Formula & Symmetry & System & Method & Remark & Result \\
\hline
Au6In3Sb2 & P21/c & (001) surface, 4.9 Å film & PET-OMat-S (machine-learned potential) & doubtful: the cells may differ in a second way, such as a distortion that only some of them made, so their differences needn't come from the stated change & surface formation energy 0.4 J m-2 \\
Ru$_2$NiCuAl$_2$ & P4mm, No. 99 & neutral Ru vacancy defect (VRu) (next to 8 Al, 1 Ni and 5 Ru), 24-atom cell, μ$_i$ = μ$_i$(pure element) & HSE06 hybrid DFT & doubtful: it includes the strain energy of another functional's geometry & E$_{form}$ 1.5 eV \\
Pb$_4$Sn$_2$SeTe$_5$ & P3m1, No. 156 & - & HISS+SOC & doubtful: the k-points may have missed a band edge, or a crossing of bands & theoretical largest E$_g$ near the Fermi energy 0.708 eV; theoretical energy gap between occupied and unoccupied states 0.708 eV \\
HoTlSe$_2$ & R-3m, No. 166 & (11-20) slab, film thickness 4.1 Å & DFT (PBEsol) & - & electron affinity χ 5.0 eV \\
Sc5Si3 & P63/mcm & Ca substituting for Sc (8-fold site), 1 in 30 & rVV10 & doubtful: it includes the strain energy of another functional's geometry & substitution energy 1.1 eV \\
HfPt$_3$Pd$_4$ & Immm, No. 71 & (010) slab, film thickness 9.9 Å & r²SCAN+SOC & - & workfunction 4.9 eV \\
Y$_6$C$_3$Se$_2$ & C2/m, No. 12 & neutral B in an interstitial position (B$_{\mathrm{i}}$), cell size N$_{atoms}$ = 33 & r2SCAN meta-GGA & - & DOS near E$_F$ (about ±0.4 eV) 0.393 states/eV per atom \\
LaRhNP & P4/nmm, No. 129 & (100) slab, film thickness 7.8 Å & r2SCAN meta-GGA & - & workfunction 3.0 eV \\
Hf3VFe8 & R3m & neutral V-on-Hf antisite (next to 12 Fe and 4 Hf), 36-atom cell, from the pure elements & DFT (PBEsol) & doubtful & E$_{form}$ 1.0 eV \\
In$_3$Al$_2$N$_2$P$_3$ & Imm2, No. 44 & (100) slab, film thickness 7.5 Å & HSE12s & - & ionization potential (IP) 5.4 eV \\
MgGa$_2$Te$_4$ & I-4, No. 82 & Ca-for-Mg substitution (CaMg), 1 of 5 replaced & r²SCAN+D3(BJ) & - & substitution energy -0.9 eV \\
KTlLiRhF6 & F-43m & - & MS-B86bl & - & conduction-band effective mass 2.08 mₑ \\